Crystal & Symmetry & System & Method & H-W bond distance at the defect site [Å] & Cl-H bond distance at the defect site [Å] & net spin magnetic moment [Bohr magnetons] \\
\hline
2H-WSe$_2$ & #194 & complex formed by a H interstitial defect and a Cl atom occupying a Se lattice site, 2H polytype, lattice fixed to experiment, defect charge 0, point group Cs & r2SCAN & 1.615 & 1.907 & 0 \\